Calculated properties

Task: estimate the r2SCAN with HSE06 band edges result for a strontium vacancy defect (Vac<sub>Sr</sub>) in triclinic SrMoN<sub>3</sub> (strontium molybdenum nitride) (space group P1) (1a site at x = 0.06, y = 0.54, z = 0.47, in equilibrium with the competing phases the host would decompose into) (remark: further charges may be stable).
Answer: defect formation enthalpy with the Fermi energy at midgap 2.79 eV

Task: estimate the r2SCAN+rVV10 with HSE06 band edges result for antisite mercury on the cadmium sublattice (Hg<sub>Cd</sub>) in cubic HgCd<sub>3</sub>Se<sub>4</sub> (mercury cadmium selenide) (space group P-43m) (in the growth limit that most favours this defect).
Answer: defect formation enthalpy with the Fermi energy at midgap 0.06 eV

Task: estimate the r2SCAN with HSE06 band edges result for N on O's site in ZnSb2O6 (space group P42/mnm) (site 4f at 0.31 0.31 0, in the growth that favours it most).
Answer: defect formation enthalpy with the Fermi energy at midgap 3.33 eV

Task: estimate the r2SCAN with HSE06 band edges result for nitrogen-site sulfur (S<sub>N</sub>) in α-silicon nitride (6c site (0.0, 0.69, 0.04), most favorable growth conditions for this defect).
Answer: defect formation enthalpy with the Fermi energy at midgap 3.11 eV

Q: What does r2SCAN with HSE06 band edges give for Al on Zn's site in CdZnS2 (space group Pna21) (in the growth that favours it most)?
A: The defect formation enthalpy with the Fermi energy at midgap is -0.61 eV.

Task: estimate the r2SCAN with HSE06 band edges result for oxygen-site nitrogen (N<sub>O</sub>) in klebelsbergite (Sb<sub>4</sub>O<sub>4</sub>(SO<sub>4</sub>)(OH)<sub>2</sub>) (4a site at x = 0.12, y = 0.49, z = 0.59, in equilibrium with the competing phases the host would decompose into) (remark: further charges may be stable).
Answer: defect formation enthalpy with the Fermi energy at midgap 2.35 eV

Task: estimate the r2SCAN+rVV10 with HSE06 band edges result for a carbon vacancy defect (Vac<sub>C</sub>) in monoclinic C<sub>9</sub>H<sub>5</sub>N<sub>3</sub> (space group P2<sub>1</sub>/c) (4e site (0.17, 0.23, 0.48), in equilibrium with the decomposition products of the host).
Answer: defect formation enthalpy with the Fermi energy at midgap 0.14 eV

Task: estimate the r2SCAN with HSE06 band edges result for Br on S's site in KTaS5 (space group P21/c) (site 4e at 0.45 0.08 0.05, in the growth that favours it most).
Answer: defect formation enthalpy with the Fermi energy at midgap 1.30 eV

Q: What does r2SCAN with HSE06 band edges give for an iridium vacancy defect (Vac<sub>Ir</sub>) in tetragonal IrTaO<sub>4</sub> (iridium tantalum oxide) (space group I4<sub>1</sub>md) (in the growth limit that most favours this defect) (remark: further charges may be stable; The perfect crystal gains by a distortion that a defect or a carrier set off in another calculation, so it is probably unstable at 0 K, and these numbers are for the undistorted form)?
A: The defect formation enthalpy with the Fermi energy at midgap is -1.29 eV.

Task: estimate the r2SCAN with HSE06 band edges result for interstitial Mg in Mg6GeO8 (space group Fm-3m) (in the growth that favours it most) (remark: further charges may be stable).
Answer: defect formation enthalpy with the Fermi energy at midgap 0.03 eV

Task: estimate the r2SCAN+rVV10 with HSE06 band edges result for Cl on O's site in O1-NiO2 (space group P-3m1) (in equilibrium with the phases into which the crystal would decompose).
Answer: defect formation enthalpy with the Fermi energy at midgap 2.08 eV

Q: What does r2SCAN with HSE06 band edges give for oxygen-site chlorine (Cl<sub>O</sub>) in tetragonal K<sub>2</sub>SrP<sub>4</sub>O<sub>12</sub> (space group I-4) (Wyckoff site 8g, x = 0.11, y = 0.69, z = 0.04, growth conditions minimizing the defect's E<sub>form</sub>)?
A: The defect formation enthalpy with the Fermi energy at midgap is 1.46 eV.